We ran PBEsol on half-Heusler HoPtBi and found that its maximum spin magnetic moment on a single atom is 3.611 Bohr magnetons.
When Al3PAs2 (I-4m2) (uniaxial strain ε = -2.25% along [100]) is calculated with PBE (remark: without LO-TO splitting), the top zone-centre optical mode is 425 cm^-1.
When ordered Cd0.5Zn0.5Te (Cm) is calculated with r2SCAN, the minimum distance from Cd to its nearest neighbors is 2.805 Å and the d_max from Cd to its first coordination shell is 2.841 Å.
We ran TPSS on ordered Sn0.5Ge0.5Te (Cm) (biaxially strained by +2.25% in the (001) plane, cell otherwise fixed) and found that its theoretical energy gap is 0.32 eV.
We ran GW (G0W0@PBE) on ordered Sn0.5Si0.5C (P-4m2) (under biaxial strain of +1.6% in the (001) plane) and found that its theoretical direct gap Eg,dir is 2.527 eV.
We ran SevenNet-0 (machine-learned potential) on Fe2IrNi5 (I4/mmm) and found that its average volume per atom is 11.5 Å^3/atom.
We ran PBEsol on SrFeCO2 (P4/mmm) (uniaxial strain ε = -4.5% along [001]) and found that its electronic DOS in a window of about ±0.2 eV centered on the Fermi energy is 0.341 states/eV per atom, its spin polarization near the Fermi level is -8.84 %, its maximum spin magnetic moment on a single atom is 1.752 Bohr magnetons and its σ_uniaxial (tensile > 0) is -21.66 GPa.
We ran PBE on PtV2P2Br2 (C2/m) (uniaxial strain ε = -1% along [100]) and found that its theoretical energy gap is 0.00 eV.
We ran PBEsol on α-magnesium (under biaxial strain of -2.4% in the (11-20) plane) and found that its electronic DOS in a window of about ±0.2 eV centered on the Fermi energy is 0.381 states/eV per atom, its average Fermi velocity is 9.767 10⁵ m/s and its direction-averaged in-plane stress σip (positive for tension) is -1.629 GPa.
We ran PET-MAD-S 1.6 (machine-learned potential) on Ag2AuSn (F-43m) and found that its ΔHf is 0.03 eV atom⁻¹.
When a sheet of TiHfS2Se2 is calculated with PBE, the theoretical energy gap is 0.64 eV.
We ran PBE on Ba3ZrTi2O9 (Amm2) (uniaxial strain ε = -3% along [100]) and found that its a is 3.978 Å, its b is 17.73 Å, its cell length c is 5.953 Å, its mass per unit volume is 5.878 g/cc, its average nearest-neighbor distance is 2.103 Å and its minimum distance from Zr to its nearest neighbors is 2.015 Å.
When delafossite silver aluminate (R-3m) (uniaxial strain ε = -3.6% along [0001]) is calculated with PET-OMat-S (machine-learned potential), the minimum optical phonon frequency ω_min at the Γ point (imaginary modes negative) is 97.67 cm^-1.
When ordered ZnS0.75Se0.25 (P3m1) is calculated with PBE, the ΔHf is -0.77 eV atom⁻¹.
When PX-phase lead titanate (uniaxial strain ε = -2% along [001]) is calculated with PBE, the mean transverse normal strain is 0.990 %.
We ran PBEsol on In2GaN3 (I4/mmm) and found that its mass per unit volume is 8.103 g/cc, its average nearest-neighbor distance is 2.172 Å, its a is 3.216 Å, its cell length c is 13.53 Å and its average of the 6 shortest interatomic distances from the In site is 2.286 Å.